Simulation summary

* a-SiO2 slab with 4.1 surface OH per nm², reaction C4H10O3P* + H2O → BuPO3H2 + OH* at a full inhibitor layer of butylphosphonic acid (bound by BuPO3H2 + OH* → PC4H10O3* + H2O; 3.4 per nm²), 1.45 nm² surface unit cell: rev-vdW-DF2//r²SCAN+rVV10 (remark: r2SCAN+rVV10 missed its lab check on layers' densities and losses; one patch of a glass that a learned potential made; the saddle covers only part of the step; the slab has a lower form; the top comes before the co-reactant splits) activation barrier relative to the adsorbed state 1.35 eV, ETS relative to the separated reactants 0.50 eV
* F-Si(100) surface (2×1, 1 F on each dimer atom), etch step F2(g) → F (on a further Si and a further Si) + F (on a further Si), with the surface's Si-Si parted (the first reaction of F2 near the C-Si back bond of (*Si)CF3; once the site has reacted with 2 F2; C in place of the reacting Si atom), 1.18 nm² supercell: r²SCAN+rVV10 (remark: this method missed its lab check on barriers; another bond may react more easily; the saddle may be that of another motion) Ea (from the adsorbed state) 0.06 eV, TS energy relative to isolated reactants -0.12 eV, backward activation energy Ea,b 5.59 eV, largest energy rise from any state to a later one on the reaction profile (overall barrier) 0.06 eV